Formula	Symmetry	System	Theory	Remark	Result
bare, unpassivated (10-10) GaN	-	C atom (in C2H6N; bonded to 3 H and N; one of 2 alike) of reacted SiH(NMe2)3 (split into C4H13N2Si (on Ga and N) and C2H6N (on Ga)), coverage 1.01 per nm²	PBEsol ΔSCF on r2SCAN+rVV10 geometries	its lab check passed, but had no case like this; other products may be lower	BE(C 1s) relative to E_vac of the surface prior to adsorption (single-line experimental calibration) 290.11 eV
amorphous In-Ga-Zn-O (In:Ga:Zn = 4:1:1)	-	O atom (bonded to 3 In, 1 Ga and 1 Zn at 1.97 to 2.60 Å), defect-free, quenched sample 5	r²SCAN	such values missed their lab check; a learned potential made the glass	electric quadrupole coupling constant C_Q of the O-17 nucleus 1.83 MHz; EFG asymmetry parameter η 0.68
clean silver (111) surface	-	ordered monolayer of the amine C10H6F17N (R-NH2 → RNH2*, R = 1H,1H,2H,2H-perfluorodecyl)	rev-vdW-DF2	this kind of calculation missed its lab check	coverage Γ of lowest E per molecule (tested at 2.32, 2.78 and 3.47) 2.32 molecules/nm²
clean ruthenium (10-10) surface	-	ordered monolayer of the phosphonic acid C12H27O3P (R-PO(OH)2 → RPO3H* + ½ H2, R = dodecyl), 4.36 molecules per nm², 1 per cell	optB88-vdW on rev-vdW-DF2 geometries	not checked against measurements; noisy by about 0.05 eV	substrate work function before coating 5.04 eV
reaction SiH2Cl2* → SiH2Cl* + Cl* on Si-terminated NbSi2(10-12) precovered with 7.8 CH3O per nm²	-	1.53 nm² cell	harmonic transition-state theory on optB88-vdW//rev-vdW-DF2	the same calculation in rev-vdW-DF2 missed its lab check on clean surfaces' barriers; the surface itself rearranges; the layer rearranges into a higher form than its reference, and a lower one may exist; only an estimate, as no saddle converged; further bonds break past the saddle	log10(k_rev/s⁻¹) at 300 °C, per site at unit coverages 2.5; log10(reaction probability per collision from the gas) at 300 °C, site blocking by the layer ignored -16.6
Mo(110) with half a monolayer of O adsorbed at three-fold hollows in a (2×1) pattern	-	C atom (in C13H17HfO; bonded to 3 H and C; 3.0 Å above the adsorbate-free surface's top heavy atom) of reacted Hf(MeCp)2Me(OMe) (split into C13H17HfO (on Mo and O) and CH3 (on Mo)), coverage 0.55 per nm²	r2SCAN ΔSCF on r2SCAN+rVV10 geometries	not checked against measurements; other products may be lower	core-level C 1s binding-energy shift (relative to C bonded to 3 H and C in gaseous Hf(MeCp)2Me(OMe), after adding the adsorbate-free surface's work function) -0.28 eV; initial-state part of the C 1s shift (relative to C bonded to 3 H and C in gaseous Hf(MeCp)2Me(OMe), after adding the adsorbate-free surface's work function) 1.15 eV; final-state (screening) part of the C 1s shift (relative to C bonded to 3 H and C in gaseous Hf(MeCp)2Me(OMe), after adding the adsorbate-free surface's work function) -1.43 eV
MgCl2 (top)/PtS2 (bottom) bilayer with antiparallel alignment and AbC BaC stacking	-	sites lettered from the bottom, anions in capitals, strained to a common lattice	DFT-LDA	not checked against measurements	energy difference relative to the AbC AcB stacking configuration 1.55 meV per unit cell; vertical separation between the closest atomic planes of neighboring layers 2.978 Å; out-of-plane potential difference (top minus bottom, in vacuum) 172.1 mV; interlayer shear mode of rigid layers 18.6 1/cm; layer-breathing mode (LBM) frequency for rigid layers 37.1 1/cm
Si-I	-	complex formed by a substitutional tin atom and interstitial fluorine, net spin 0 μB at charge +1 and 1 μB at charge 0, in a metastable form at charge +1	DD-r2SCAN	it has rearranged away from the named sites; one charge is never the lowest (negative U); the pair isn't bound at some charges; from an extrapolated curve; such values missed their lab check	structural relaxation energy of the q = 0 state from the atomic positions of the q = +1 state 0.08 eV; electron–phonon coupling strength (Huang–Rhys factor) in charge state 0, from the geometry of charge state +1 7.3
a bilayer of WSSe (Se-W-S from the bottom) on WSSe (S-W-Se from the bottom) sliding from AbA BcB to AbA CaC stacking	-	under a vertical pressure of 8 GPa, sites lettered from the bottom, anions in capitals	rev-vdW-DF2	not checked against measurements; sensitive to the choice of valence shells	energy barrier to lateral sliding of the layers 60.59 meV per unit cell; barrier height per unit area along the sliding path 6.692 meV/Å^2; interlayer shear strength 1795 MPa
4H-SiC	P6_3mc, no. 186	complex formed by a magnesium substitutional on silicon and a missing silicon atom, on the quasi-cubic site of Si and the quasi-cubic site of Si, net spin 0 μB at charge 0 and 1 μB at charge -1, in a metastable form at charge -1	r²SCAN	the same atoms are lower as another defect; the spin is unsure; may be a broken-symmetry spin state; such barriers missed their lab check, and real ones can be far lower	Marcus barrier for hole capture in charge state -1 0.66 eV
HfO2(001) (monoclinic, clean surface)	-	surface Hf atom (bonded to 4 O, and to F of the adsorbate; 0.6 Å below the adsorbate-free surface's top heavy atom) beside reacted MoF6 (split into F4Mo (on Hf and O) and 2 × F (on Hf)), coverage 0.95 per nm²	PBEsol ΔSCF on r2SCAN+rVV10 geometries	its lab check passed, but had no case like this; the surface is metastable, as it has a lower form; other products may be lower; less sure for a transition metal in a compound	Hf 4f7/2 binding energy shift relative to the substrate peak 0.11 eV
amorphous In-Zn-O with In:Zn = 1:3	-	In atom (bonded to 6 O at 2.10 to 2.37 Å), defect-free, quenched sample 6	HSE06 on r2SCAN geometries	such values missed their lab check, which had only other elements; a learned potential made the glass; the sign means little, as η is near 1	QCC C_Q for In-115 251 MHz
(0001) surface of β-Si3N4 bearing 6.0 NH2 and 6.0 NH per square nanometer	-	band of the antisymmetric N-H stretch of hydrogen-bonded NH2 bonded to Hf and Si (one mode per cell) at the reacting site before the step N-H* + N-HfCl3* → (N)2HfCl2* + HCl (earlier: HfCl4 binds at N-H and loses Cl as HCl), 1.5 nm² cell	r2SCAN+rVV10	not checked against measurements	IR intensity per cell with the field normal to the surface 23 km/mol
amorphous In-Zn-O with In:Zn = 2:1	-	In atom (bonded to 4 O; 3.82 Å from the defect) at an O vacancy with one H 2.7 Å away (charge -1; as H on metal; the missing O was bonded to 3 In and 1 Zn; the metals nearest to the vacant site are In at 1.5 Å, In at 2.1 Å, Zn at 2.2 Å, In at 2.4 Å and In at 3.7 Å)	r²SCAN	not checked against measurements; a learned potential made the glass; it may ionize in a larger cell; metals trap two of the electrons, and in HSE06 such forms are almost never as stable as charge +1; without the cell's charged background, about 0.2 eV higher per unit of positive charge; with the core hole its sign may differ	initial-state contribution to the In 1s binding energy shift from the average over In atoms in the defect-free film 0.13 eV; In 1s BE shift (initial state only, same atom, defective minus pristine) -0.14 eV
reaction H2O* + Cl* → HCl* + OH* on the Si/Ti-terminated Ti5Si3(0001) surface	-	-	harmonic transition-state theory on optB88-vdW//rev-vdW-DF2	the same calculation in rev-vdW-DF2 missed its lab check on barriers; the program warned about an electronic state	log10 of the forward rate constant in s⁻¹ at 200 °C, per site at unit coverages 0.9; log10 of the forward rate constant in s⁻¹ at 300 °C, per site at unit coverages 3.0; log10 of the forward rate constant in s⁻¹ at 400 °C, per site at unit coverages 4.4; log10(k_rev/s⁻¹) at 300 °C, per site at unit coverages 9.2
reaction Ru(Me-amd)2* + H* → Ru(Me-amd)* + HMe-amd* on Al/Ru-terminated RuAl(110)	-	HMe-amd: N,N'-dimethylacetamidine, Me-amd: N,N'-dimethylacetamidinate	RPBE//rev-vdW-DF2	this method puts whole depositions too far uphill	surface reaction energy ΔE, each adsorbate in its own cell 0.11 eV
ligand exchange Rh(acac)(COD) + BCl3 → Rh(COD)Cl + BCl2OC(CH3)(CHC(CH3)(O)) in the gas phase	-	acac: acetylacetonate, cod: 1,5-cyclooctadiene	r2SCAN-D4//ωB97X-D3(BJ)	not checked against measurements	enthalpy of the singlet transition state for step 2 of 2 relative to the separated reactants at 298 K -30.9 kJ/mol
Cu	Fm-3m, no. 225	fluorine atoms randomly occupying copper lattice sites, 12.0 per 100 lattice sites	GGA-PBEsol	the lattice partly rebuilt itself on relaxing	d_min(F–F) 2.40 Å; shortest F–Cu distance 1.94 Å; d_min(Cu–Cu) 2.24 Å
wurtzite ZnO	-	palladium substitutional on zinc, charge +1, 3 unpaired electrons, no free-carrier scattering, 1e20 defects/cm³, averaged over directions	HSE06 (partly with r2SCAN force constants) + T-matrix and Boltzmann transport	the same calculation in r2SCAN missed its lab check on dopants that give free carriers; the defect's scattering is probably a little low; leaves out scattering by the defect's spin or reorientation	relative reduction in κ_ph (300 K) 27 %; excess thermal resistivity at room temperature 6.9 m K/kW
planar-constrained hexagonal h-AlN with 16.7% of the cations replaced by In and 16.7% by Y	-	stress-free, one quasi-random Al32In8Y8N48 cell	r2SCAN+rVV10	not checked against measurements	ΔE relative to wurtzite 259.2 meV per formula unit
Mo3Si	Pm-3n, no. 223	Cr3Si-type structure, in tension along [110], other stresses relaxed	GGA-PBEsol	past the first instability in r2SCAN	tensile stress (true) at 20% extension 31.5 GPa; tensile stress (true) at 22.5% extension 32.2 GPa; tensile stress (true) at 25% extension 32.5 GPa; tensile stress (true) at 27.5% extension 32.5 GPa; tensile stress (true) at 30% extension 31.4 GPa
gas-phase ligand exchange Ru(C2H5)Cp(CO)2 + Al(CH3)3 → Ru(C2H5)(CH3)(CO)2 + Al(CH3)2Cp	-	-	PBE0-D3(BJ)//ωB97X-D3(BJ) (ωB97X-V for some structures)	not checked against measurements	ΔH_rxn at 298 K 165.1 kJ/mol
gas-phase ligand exchange Ti(N(CH3)2)3Cp + AlH3 → TiH(N(CH3)2)3 + AlH2Cp	-	-	PW6B95-D3(BJ)//ωB97X-D3(BJ)	not checked against measurements	enthalpy of the singlet transition state for step 1 of 2 relative to the separated reactants at 298 K -1.9 kJ/mol
aqueous cleavage of the Si-P bond of Si(OH)3-PH2 (a cluster model of phosphorus-doped silicon) by F⁻	-	3 further explicit waters, etchant at 1 mol/L, associative path	LC-ωPBE-D3(BJ)/SMD//B3LYP-D4	this method missed its lab check	reactant-complex free energy at 25 °C, referenced to the free reactants 15.1 kJ/mol; ΔG‡(TS1) vs. separated reactants (Si–F formation, 25 °C) 42.1 kJ/mol; free energy of intermediate 1 (adduct) at 25 °C with respect to the separated reactants 33.1 kJ/mol; ΔG(isolated reactants → transition state 2) for cleavage of the Si–P bond at 25 °C 48.2 kJ/mol; ΔG(IM2) relative to isolated reactants (bond cleaved, new group on central atom, T = 25 °C) 23.1 kJ/mol; ΔG(separated reactants → H-transfer TS3) at 25 °C 27.0 kJ/mol
c-In2O3	-	vanadium substitutional on indium, charge 0, spin 1, on the In site with 6 O at a mean 2.19 Å, about C2 symmetry, nucleus: In with 6 O at 2.12 to 2.25 Å, 3.82 Å from the atom with the most spin, mean of 2 alike	HSE	-	C_Q(¹¹⁵In) -109 MHz; EFG asymmetry parameter η 0.79; Voronoi spin population of the atom 0.000 electrons
amorphous In-Ga-Zn-O (In:Ga:Zn = 1:3:2)	-	O atom (bonded to 1 In, 1 Ga and 2 Zn; 3.88 Å from the defect) at interstitial H (charge +1; as a hydroxyl; nearest metals Ga at 2.3 Å, Zn at 2.4 Å, Zn at 2.5 Å, Zn at 2.7 Å and Ga at 2.9 Å)	LAK on r2SCAN geometries	such values missed their lab check; a learned potential made the glass; includes a lasting rearrangement of the glass	electric quadrupole coupling constant C_Q of the O-17 nucleus -2.75 MHz
Ga3AlP4	P-43m, no. 215	molybdenum substitutional on aluminum, an ordered alloy	r2SCAN with HSE06 band edges	such peaks were too low in GaN	photoluminescence peak energy for radiative recombination of a conduction-band electron with the defect in charge state +1 1.08 eV
amorphous In-Zn-O with In:Zn = 1:2	-	O atom (neighbours Zn at 1.90 Å (which has 5 O), Zn at 1.99 Å (5 O), In at 2.12 Å (6 O), In at 2.27 Å (5 O)), defect-free, quenched sample 7, 1 eV broadening, energy scale calibrated to ZnO's measured peak	r2SCAN with a full core hole	such values missed their lab check; a learned potential made the glass	photon energy at which the O K-edge absorption cross section first reaches 0.25 Mb 532.13 eV; O K-edge XAS centroid (528–548 eV) 538.69 eV; O K-edge XAS peak position (1st of 4 peaks) 535.2 eV; O K-edge absorption peak energy (2nd of 4 peaks) 536.6 eV; O K-edge absorption peak energy (3rd of 4 peaks) 542.7 eV; O K-edge XAS peak position (4th of 4 peaks) 547.2 eV
amorphous In-Ga oxide (In:Ga = 1:1)	-	In atom (neighbours O at 2.07, 2.08, 2.08, 2.17 and 2.17 Å; nearest metal Ga at 3.08 Å), defect-free, quenched sample 6	r2SCAN ΔSCF	not checked against measurements; a learned potential made the glass	In 3d core-level shift (CLS) from the mean In binding energy in the pristine film 0.10 eV
α-Al2O3	-	complex formed by a carbon substitutional on aluminum and a zinc substitutional on aluminum, charge -1, spin 1/2, about C1 symmetry, nucleus: Al with 6 O at 1.76 to 2.22 Å, 3.21 Å from the atom with the most spin	PBEsol on HSE06 geometries	the isotropic part lacks core polarization	²⁷Al Fermi contact coupling A_iso 18.4 MHz; b(²⁷Al) = (A_∥ − A_iso)/2 1.47 MHz
amorphous In-Ga-Zn-O (In:Ga:Zn = 1:3:6)	-	In atom (bonded to 5 O; 2.97 Å from the defect) at interstitial H (charge +1; as a hydroxyl; nearest metals Ga at 2.5 Å, Zn at 2.6 Å, In at 3.0 Å, Zn at 3.0 Å and Zn at 3.1 Å)	HSE06 on r2SCAN geometries	such values missed their lab check, which had only other elements; a learned potential made the glass	QCC C_Q for In-115 486 MHz
tetragonal rutile SnO2	-	complex formed by a nitrogen substitutional on oxygen and a nitrogen substitutional on oxygen, charge -1, spin 1/2, about Cs symmetry, nucleus: N with 3 Sn at 2.01 to 2.02 Å, part of the defect, 3.32 Å from the atom with the most spin	PBEsol on HSE06 geometries	-	a_iso(¹⁴N) 6.24 MHz; dipolar hyperfine coupling T of ¹⁴N (A∥ = A_iso + 2T) 9.00 MHz; ¹⁴N quadrupole coupling constant e²qQ/h -2.01 MHz; Voronoi spin population of the atom 0.196 electrons